formula	space group	system	theory	remark	result
the reaction Ir(CH3)F5* → IrF5* + CH3* on Al/Ir-terminated IrAl(110)	-	-	optB88-vdW//rev-vdW-DF2	the same calculation in rev-vdW-DF2 missed its lab check; only an estimate, as no saddle converged	transition-state energy relative to the adsorbed reactant 1.13 eV
silyl-transfer reaction SiCl4 + SiH4 → SiH3SiCl3 + HCl in the gas phase	-	-	ωB97M-V//ωB97X-D3(BJ)	-	Eckart transmission coefficient for the highest-energy transition state at 100 °C 2; Eckart transmission coefficient for the highest-energy transition state at 200 °C 1.5; Eckart transmission coefficient for the highest-energy transition state at 300 °C 1.3; Eckart transmission coefficient for the highest-energy transition state at 400 °C 1.2
OH-terminated SiO2(101) (α-cristobalite, single silanols, 4.9 OH nm⁻²)	-	etch step (*O)3Si(SH) + HCl(g) → (*O)3SiCl + H2S(g) (HCl replacing SH), supercell cross-section 1.63 nm²	HSE06-D3(BJ)//r²SCAN+rVV10 with a CCSD(T) cluster correction	r2SCAN+rVV10 missed its lab check on barriers; a higher saddle may lie on the way; a lower path may exist; the saddle covers only a later part of the step	intrinsic activation barrier (referenced to the adsorbed reactants) 1.31 eV; transition-state energy relative to the separated reactants 1.04 eV; overall activation barrier including desorption (largest uphill energy difference from any state to a later one) 1.35 eV
P_Mo in Mo(100) (site depth 4.6 Å)	-	-	rev-vdW-DF2	-	height of P relative to the top atomic plane of the clean surface -4.59 Å; off-site displacement of P 0.01 Å; nearest P–Mo separation 2.67 Å; atoms-in-molecules (AIM) charge of phosphorus -0.88 e; largest shift in a host atom's position 0.06 Å
proton dissociation step [In(C2H3N3)(H2O)5]^3+ <=> [In(C2H3N3)(OH)(H2O)4]^2+ + H^+ in water	-	ligand, in any protonation state: 1,2,4-triazole	ωB97M-V/C-PCM//B3LYP-D4 with no outer waters and a literature proton hydration energy	the same calculation in ωB97M-V/SMD missed its lab check	acidity constant pK_a at 25 °C -8.1
•Ge≡Ge3 defect near the GeO2/Ge(001) interface	-	1.5 Å into the Ge from interface 2, total charge 0, reaction: Ge• + HF → Ge-F + H	HISS + transition-state theory with a kT/h prefactor	one path at one site in one model; the released atom ends up bonded, not free; more than one step, with one saddle converged; not checked against measurements	log10(k_reverse [s⁻¹]) at 125 °C, incl. ZPE 3.5; log10(k_reverse [s⁻¹]) at 400 °C, incl. ZPE 7.6
the gas-phase dissociation GeCl3(dmp)⁻ → GeCl2(dmp) + Cl⁻	-	dmp: 3-dimethylaminopropyl	ωB97M-V//ωB97X-D3(BJ)	not checked against measurements	dissociation energy D_0 1.46 eV
amorphous HfO2 with 6.7 OH per nm²	-	HfCl4 adsorbed on a full inhibitor layer of ethanethiol (bound by EtSH + OH* → C2H5S* + H2O; 3.3 per nm²), 1.19 nm² cell, gas at 10 Pa	transition-state theory on ωB97M-V//r²SCAN+rVV10	not checked against measurements; one patch of a glass that a learned potential made; with estimated vibrations	common logarithm of the fraction of sites occupied by the intact molecule at equilibrium at 250 °C, disregarding reactions 0.0
gas-phase dissociation Rh(Me-amd)(cod)⁺ → Rh(cod)⁺ + Me-amd	-	Me-amd: N,N'-dimethylacetamidinato, cod: 1,5-cyclooctadiene	ωB97M-V//ωB97X-D3(BJ)	not checked against measurements	dissociation energy D_0 3.35 eV
zirconium nitride	Fm-3m, no. 225	unsupported 0.23-nm-thick nanosheet with (100) faces, made, 1 ML thick	r2SCAN meta-GGA	not checked against measurements	formation energy per atom relative to the parent bulk crystal at 0 K 1.280 eV atom⁻¹; energy relative to bulk, normalised to the nominal surface area (T = 0 K) 1.95 J m-2
interstitial oxygen in amorphous indium gallium oxide (In:Ga = 1:5)	-	site where the 0 charge state forms a peroxide anion, each O coordinated to two Ga, at 1.97 and 2.01 Å for one O and 1.92 and 2.02 Å for the other	r2SCAN meta-GGA	a learned potential made the glass; not checked against measurements, and a related check on crystals missed; a single hole may be bound too weakly; one site in one model	effective U of the defect -0.84 eV
sapphire (alumina)	-	Mg_i diffusion, path: the lowest for long-range travel, charge +2	DFT (PBEsol)	not checked against measurements	lowest principal value of the migration dipole tensor, P_saddle − ⟨P_ground⟩ with the ground state averaged over its orientations (positive when it dilates the lattice) 5.7 eV; middle principal value of the elastic dipole difference between the transition state and the orientational average of the ground state, positive for expansion 9.6 eV; maximum eigenvalue of the elastic dipole difference P_saddle − ⟨Pgs⟩, with ⟨ ⟩ the average over orientations (positive = expansive) 29.1 eV
reaction Al(CH3)2(Cp)* → Al(CH3)2* + (Cp)* on Al-terminated θ-CuAl2(001)	-	-	rev-vdW-DF2	this method puts whole depositions too far uphill	reaction energy for separately adsorbed reactants and products -0.27 eV
beta-silicon nitride	-	interstitial H (H_i), charge state -1, free-carrier scattering neglected, defect concentration 1 × 10²⁰ cm⁻³	HSE06 (partly with r²SCAN force constants) + T-matrix and Boltzmann transport	the same calculation in r2SCAN missed its lab check on dopants that give free carriers; the defect's scattering is probably a little low; this method makes the pure crystal's conductivity far too high	lattice thermal conductivity perpendicular to the c axis at 300 K 105 W/m·K; c-axis lattice thermal conductivity κL at 300 K 211 W/m·K
monoclinic zirconia	P21/c, no. 14	F-F pair (F_O–F_i), charge-state-specific ground-state geometry	r2SCAN meta-GGA	one charge would lose its carrier to a band; not checked against measurements	transition level ε(0/−) measured from the VBM 4.29 eV; pressure derivative of the (0/-1) level position above the valence-band maximum 15 meV/GPa; ∂(E_CBM − ε(0/-1))/∂P -15 meV/GPa
gaseous Fe(NO)2	-	name: dinitrosyliron	ωB97M-V without VV10//ωB97X-D3(BJ)	not checked against measurements; spin-contaminated	mean static electronic polarizability ⟨α⟩ 9.23 Å^3
amorphous InGaZnO4 with 6.9 OH per nm²	-	reaction O-AlMeCl* + H2O → O-AlCl(OH)* + CH4 (co-reactant's ligand exchange; following O-H* + AlMe2Cl → O-AlMeCl* + CH4; the grafted Al is bonded to one O and one OH of the surface), 1.16 nm² cell	RPBE//r²SCAN+rVV10	not checked against measurements; one patch of a glass that a learned potential made	E_ads before reaction (negative = bound) -0.27 eV
amorphous 1:4:1 indium-gallium-zinc oxide	-	O atom (bonded to 1 In and 2 Ga at 1.79 to 2.18 Å), quenched, defect-free, sample ID 2	LAK on r²SCAN geometries	such values missed their lab check; a learned potential made the glass	¹⁷O quadrupole coupling constant (C_Q) 4.56 MHz
gas-phase abstraction Ru(PhEt)(chd) + CH3 → Ru(cyclo[C(CHCH3)CHCHCHCHCH])(chd) + CH4	-	PhEt: ethylbenzene, chd: 1,3-cyclohexadiene	transition-state theory with Eckart tunneling on r²SCAN-D4//ωB97X-D3(BJ)	not checked against measurements	log10 k_HPL at 100 °C (k in cm³/molecule/s) -16.3; log10 k_HPL at 200 °C (k in cm³/molecule/s) -15.7; log10 k_HPL at 300 °C (k in cm³/molecule/s) -15.3; log10 k_HPL at 400 °C (k in cm³/molecule/s) -15.0
amorphous Ga-Zn-O with Ga:Zn = 1:5	-	Ga atom (bonded to 5 O; 3.84 Å from the defect) at interstitial H (charge -1; as a hydroxyl; nearest metals Zn at 2.2 Å, Ga at 2.3 Å, Zn at 2.5 Å, Zn at 2.6 Å and Zn at 2.7 Å)	LAK on r²SCAN geometries	such values missed their lab check; a learned potential made the glass; metals trap two of the electrons, and in HSE06 such forms are almost never as stable as charge +1; includes a lasting rearrangement of the glass	NQCC C_Q for Ga-71 5.7 MHz
O interstitial in amorphous In-Ga-Zn-O (In:Ga:Zn = 2:3:1)	-	site with a peroxo group for q = 0, binding Ga (1.89 Å) and In (2.37 Å) through one O, Ga (1.94 Å) and In (2.20 Å) through the other	r2SCAN meta-GGA	a learned potential made the glass; not checked against measurements, and a related check on crystals missed; one site in one model	transition level ε(0/2−) measured from the VBM 0.61 eV
gas-phase dissociative ionization e⁻ + BMe2(PH3) → BMe(PH3) + CH3⁺ + 2 e⁻	-	-	r²SCAN-D4//ωB97X-D3(BJ)	not checked against measurements; a ground state's spin is unsure	reaction threshold energy from thermochemistry at 0 K 13.75 eV
β-Ga2O3	C2/m	Pt on Ga's site, on the Ga site with 6 O neighbours at a mean 2.00 Å, net spin 1 μB at charge 0 and 0 μB at charge -1	r2SCAN meta-GGA	one charge would lose its carrier to a band; from an extrapolated curve; such barriers missed their lab check, and real ones can be far lower	ΔEb for e⁻ capture (Marcus), initial charge state 0 0.48 eV
the reaction Rh(cod)(Cp)* → Rh(cyclo[CCH2CH2CHCHCH2CH2CH])(Cp)* + H* on Rh(211)	-	cod: 1,5-cyclooctadiene	RPBE//rev-vdW-DF2	this method puts whole depositions too far uphill	reaction energy for separately adsorbed reactants and products -1.81 eV
amorphous In-Ga-Zn oxide (In:Ga:Zn = 2:2:1)	-	O atom (bonded to 2 In and 1 Ga; to 3 In and 1 Ga without the defect; 2.90 Å from the defect) at interstitial H (charge -1; as a hydroxyl; nearest metals Ga at 2.4 Å, Zn at 2.4 Å, Ga at 2.6 Å, In at 2.8 Å and Zn at 2.9 Å)	r2SCAN meta-GGA	such values missed their lab check; a learned potential made the glass; it may ionize in a larger cell; metals trap two of the electrons, and in HSE06 such forms are almost never as stable as charge +1	¹⁷O quadrupole coupling constant (C_Q) 5.14 MHz; asymmetry ηQ of the quadrupole coupling tensor 0.38
gallium arsenide	-	Ge incorporated on the As sublattice (Ge_As), charge -1, atom: As with 4 Ga at 2.44 to 2.47 Å, 4.0 Å from the defect	r²SCAN ΔSCF	such values missed their lab check; one k-point can split like atoms by about 0.3 eV	As 3d XPS chemical shift relative to the defect-free host -0.28 eV; initial-state term of ΔEB(As 3d) (defective minus perfect crystal) -0.28 eV; screening contribution to the As 3d binding-energy shift with respect to the pristine crystal 0.00 eV
amorphous 5:1:3 indium-gallium-zinc oxide	-	O atom (bonded to 1 Ga and 2 Zn at 1.81 to 1.93 Å), quenched, defect-free, sample ID 2	HSE06 on r²SCAN geometries	such values missed their lab check; a learned potential made the glass	¹⁷O quadrupole coupling constant (C_Q) 3.41 MHz
Al3Ti	I4/mmm	free-standing 0.64 nm thick (001) film, D022 structure, 3 atomic layers, both faces Al-terminated	PBEsol on rescaled r²SCAN geometries	this method missed its lab check on elements' work functions	workfunction ϕ 4.31 eV
tungsten carbide	P-6m2, no. 187	vacancy-mediated Mg diffusion, substituting for W, as a complex with a vacant W site	r2SCAN meta-GGA	-	net atomic charge of Mg from Bader analysis, lowest-energy state 1.67 e; magnetic moment of the magnesium atom in the minimum-energy configuration 0.0 μB; defect-induced volume change upon relaxation, lowest-energy state -0.8 Å^3; nearest magnesium-carbon separation in the lowest-energy state 2.23 Å; nearest magnesium-tungsten separation in the lowest-energy state 2.80 Å
(100) HfF4 surface	-	reaction Hf(NMe2)* + F* + Ga(NMe2)3(g) → Hf(NMe2)2* + GaF(NMe2)2(g) at a top Hf atom (originally bonded to 6 F), 1.52 nm^2 surface supercell	RPBE//r²SCAN+rVV10	not checked against measurements; a state may be metastable	reaction energy of ligand uptake 0.86 eV
aqueous oxidation of the Si-Si bond of SiH(SiH3)2-SiH3 (a cluster model of silicon) by peracetic acid with HF	-	3 additional explicit water molecules, 1 M preassociated etchant, single-step oxidation	LC-ωPBE-D3(BJ)/SMD//B3LYP-D4	this method missed its lab check	Gibbs energy of activation at 25 °C taken as the largest increase from the reactants or any preceding minimum 137.1 kJ mol⁻¹; lg(k/s⁻¹) per bond from Eyring theory at 25 °C and c(preassociated etchant) = 1 mol/L -11.2
gas-phase dissociative ionization e⁻ + GeH3(tBu) → GeH2(tBu) + H⁺ + 2 e⁻	-	-	r²SCAN-D4//ωB97X-D3(BJ)	not checked against measurements	reaction threshold energy from thermochemistry at 0 K 17.07 eV